First-principles data

1. LiScTe2 [R3m], (11-20) surface, 9.2 Å film: DFT (PBEsol) surface energy γ -0.03 J/m^2